| formula | space group | functional | result |
|---|---|---|---|
| BaZnBe₂O₄ | P6̄2c | DFT (r2SCAN) | atomic volume 12.1 Å³/atom |
| La₄CoAl | F4̄3m | DFT (r2SCAN) | number of electrons outside the atoms per formula unit 0.02 |
| AgBi₂VO₆ | R3 | DFT (r2SCAN) | me* (∥ ab) 1.9 m0; electron mass parallel to the c-axis 3.5 m0 |
| Cu₂Mg(PO₄)₂ | P1 | r2SCAN shifted to the HSE06 gap | refractive index at 589 nm at 35° to the c axis 1.72; n (λ = 589 nm, E at 19° to b) 1.75; index of refraction at 46° to the a-axis for a wavelength of 589 nm 1.86 |
| Nb₂W₄Si₅ | Ibam | DFT (r2SCAN) | ρλ figure of merit along the worst transport axis 33.3 ×10⁻¹⁶ Ω m² |
| La₂Ni₃IrP₄ | P4̄m2 | DFT (r2SCAN) | iridium site moment 0.37 μB |
| La₂Ga₃Si | Fmmm | DFT (r2SCAN) | intensity reflection coefficient at 450 nm 43 %; intensity reflection coefficient at 550 nm 44 %; intensity reflection coefficient at 633 nm 57 %; intensity reflection coefficient at 650 nm 59 % |
| Li3In2(PO4)3 | R-3 | DFT (r2SCAN) | bulk elastic modulus 95 GPa |
| HoHTe | P6̄m2 | DFT (r2SCAN) | shortest Ho–H bond length 2.29 Å; shortest Ho–Te bond length 3.11 Å |
| MnFe₃Te₄ | Cm | DFT (r2SCAN) | splitting between the top valence band and the next same-spin band 0.29 eV |
| RhTeS | P213 | DFT (r2SCAN) | bulk elastic modulus 111 GPa |
| PbNiOsO₆ | P312 | r2SCAN+U | total magnetic moment per atom 0.22 Bohr magnetons per atom |
| Na2TiGeS5 | Cmc21 | DFT (r2SCAN) | hull distance 32 meV atom⁻¹; E_coh 3.97 eV per atom; ρ_calc 2.82 g/cc |
| KLu(C₂O₄)₂·4H₂O | I4₁/a | r2SCAN+rVV10 | magnitude of e²qQ/h at the Lu site 20.4 MHz; highest ν_NQR(Lu) 4.37 MHz; zz component of the C electric-field-gradient tensor in its principal axis system 3.81 ×10²¹ V/m²; EFG asymmetry parameter η at the C site 0.30 |
| AlGe | Cmc2₁ | DFT (r2SCAN) | bulk elastic modulus 67 GPa |
| millerite-type nickel selenide | - | DFT (r2SCAN) | slope of ln(magnetic moment) vs. ln(volume) 8.99; bulk modulus −V(∂P/∂V) 74.1 GPa |